Computed values

Calculations on Pd on Ga's site in wurtzite GaN in P63mc (neutral, 3 unpaired electrons) with DFT-HSE06 yield a distance from Pd to N (the 4 nearest N) of 2.08 Å and a stretching force constant between Pd and N (the 4 nearest N) of 6.7 eV/Å².